Task: estimate the CCSD(T)//ωB97X-D3(BJ) result for the gas-phase dissociative ionization e⁻ + MoO2EtCl → Mo(O)EtCl⁺ + O + 2 e⁻ (remark: not checked against measurements; some of this molecule's thresholds have a large triples correction).
Answer: thermochemical onset at 0 K 14.06 eV

Task: estimate the B2GP-PLYP-D3(BJ)//ωB97X-D3(BJ) result for the gas-phase dissociative electron attachment e⁻ + Si(iBu)F3 → Si(iBu)F2⁻ + F (remark: not checked against measurements).
Answer: thermochemical onset at 0 K 5.40 eV

Q: What does r2SCAN-D4//ωB97X-D3(BJ) give for the gas-phase ion-pair formation e⁻ + SnMe(OMe)3 → Sn(OMe)3⁻ + CH3⁺ + e⁻ (remark: not checked against measurements)?
A: The thermochemical onset at 0 K is 9.72 eV.

Task: estimate the ωB97M-V//ωB97X-D3(BJ) result for F⁻ formation from gaseous OsOF<sub>4</sub> by electron-induced ion-pair dissociation, leaving OsOF<sub>3</sub>⁺ (remark: not checked against measurements).
Answer: thermochemical onset at 0 K 10.98 eV

Task: estimate the r2SCAN-D4//ωB97X-D3(BJ) result for the gas-phase dissociative electron attachment e⁻ + Hf(EtCp)(NMe2)2 → Hf(NMe2)2⁻ + EtCp (remark: not checked against measurements).
Answer: thermochemical onset at 0 K 4.10 eV

Q: What does ωB97M-V//ωB97X-D3(BJ) give for the gas-phase dissociative electron attachment e⁻ + HfH(NMe2)2 → HfH(NMe2) + NMe2⁻ (remark: not checked against measurements; the spin-orbit correction may lower a closed shell slightly too much)?
A: The thermochemical onset at 0 K is 3.47 eV.

Q: What does ωB97M-V//ωB97X-D3(BJ) give for the gas-phase electron-impact dissociative ionization ZrCl<sub>3</sub>(OSiH<sub>3</sub>) + e⁻ → SiH<sub>3</sub>O⁺ (rearranged) + ZrCl<sub>3</sub> + 2e⁻ (remark: not checked against measurements)?
A: The thermochemical onset at 0 K is 11.78 eV.

Task: estimate the ωB97M-V//ωB97X-D3(BJ) result for the reaction SiH<sub>2</sub>(NCO)(g) + e⁻ → SiH<sub>2</sub>⁻(g) + NCO(g) (remark: not checked against measurements).
Answer: thermochemical onset at 0 K 2.89 eV

Q: What does B2GP-PLYP-D3(BJ)//ωB97X-D3(BJ) give for ion-pair production in the gas phase (e + AlCl2(PH3) → PH3⁺ + AlCl2⁻ + e) (remark: not checked against measurements)?
A: The thermochemical onset at 0 K is 7.99 eV.

Q: What does PBE0-D3(BJ)//ωB97X-D3(BJ) give for the gas-phase dissociative electron attachment e⁻ + W(vinyl)F5 → W(vinyl)F4 + F⁻ (remark: not checked against measurements)?
A: The thermochemical onset at 0 K is 0.87 eV.

Task: estimate the ωB97M-V//ωB97X-D3(BJ) result for the reaction AsH<sub>2</sub>(NH<sub>2</sub>)(g) + e⁻ → AsH<sub>2</sub>(g) + NH<sub>2</sub>⁺(g) + 2e⁻ (remark: not checked against measurements).
Answer: thermochemical onset at 0 K 13.80 eV

Q: What does CCSD(T)//ωB97X-D3(BJ) give for the gas-phase dissociative ionization e⁻ + SiCpMe → SiCp⁺ + CH3 + 2 e⁻ (remark: not checked against measurements)?
A: The thermochemical onset at 0 K is 7.90 eV.

Q: What does B2GP-PLYP-D3(BJ)//ωB97X-D3(BJ) give for the TaF<sub>5</sub>⁻ + PH<sub>3</sub>⁺ ion-pair channel of gas-phase TaF<sub>5</sub>(PH<sub>3</sub>) under electron impact (remark: not checked against measurements)?
A: The thermochemical onset at 0 K is 9.27 eV.

Task: estimate the PBE0-D3(BJ)//ωB97X-D3(BJ) result for the CoI(CO)⁻ + CO⁺ ion-pair channel of gas-phase CoI(CO)<sub>2</sub> under electron impact (remark: not checked against measurements).
Answer: thermochemical onset at 0 K 13.28 eV

Q: What does PBE0-D3(BJ)//ωB97X-D3(BJ) give for the loss of Cl⁻ from Al(SiH<sub>3</sub>)Cl on gas-phase electron attachment to leave neutral Al(SiH<sub>3</sub>) (remark: not checked against measurements)?
A: The thermochemical onset at 0 K is 0.39 eV.

Q: What does CCSD(T)//ωB97X-D3(BJ) give for the gas-phase electron-impact dissociative ionization e + SOBr → SBr⁺ + O + 2e (remark: not checked against measurements)?
A: The thermochemical onset at 0 K is 13.94 eV.

Task: estimate the ωB97M-V//ωB97X-D3(BJ) result for the gas-phase dissociative ionization e⁻ + SeHF → SeH + F⁺ + 2 e⁻ (remark: not checked against measurements).
Answer: thermochemical onset at 0 K 20.69 eV

Task: estimate the r2SCAN-D4//ωB97X-D3(BJ) result for the gas-phase ion-pair formation e⁻ + Bi(vinyl)2 → Bi(vinyl)⁺ + C2H3⁻ + e⁻ (remark: not checked against measurements).
Answer: thermochemical onset at 0 K 9.14 eV

Task: estimate the B2GP-PLYP-D3(BJ)//ωB97X-D3(BJ) result for the gas-phase dissociative ionization e⁻ + GeCl3(OiPr) → GeCl3 + OiPr⁺ (rearranged) + 2 e⁻ (remark: not checked against measurements).
Answer: thermochemical onset at 0 K 9.42 eV

Task: estimate the PBE0-D3(BJ)//ωB97X-D3(BJ) result for the gas-phase dissociative electron attachment e⁻ + GaMe(SiMe3) → Ga(SiMe3)⁻ + CH3 (remark: not checked against measurements).
Answer: thermochemical onset at 0 K 1.31 eV

Q: What does ωB97M-V//ωB97X-D3(BJ) give for IrOCl⁻ formation by electron attachment to gas-phase IrOCl<sub>2</sub> with loss of a neutral chlorine atom (remark: not checked against measurements; a ground state's spin is unsure)?
A: The thermochemical onset at 0 K is 0.29 eV.

Q: What does r2SCAN-D4//ωB97X-D3(BJ) give for the gas-phase electron-impact dissociative ionization ZnCl(OAc) + e⁻ → Cl⁺ + Zn(OAc) + 2e⁻ (remark: not checked against measurements)?
A: The thermochemical onset at 0 K is 17.43 eV.

Task: estimate the B2GP-PLYP-D3(BJ)//ωB97X-D3(BJ) result for the H<sub>2</sub>O⁺ + Al⁻ ion-pair channel in gas-phase electron–Al(OH<sub>2</sub>) collisions (remark: not checked against measurements; a structure keeps a stray imaginary mode; the neutral has a lower form).
Answer: thermochemical onset at 0 K 12.48 eV

Task: estimate the r2SCAN-D4//ωB97X-D3(BJ) result for the gas-phase ion-pair formation e⁻ + BMe2(NH2) → BMe2⁺ + NH2⁻ + e⁻ (remark: not checked against measurements).
Answer: thermochemical onset at 0 K 11.07 eV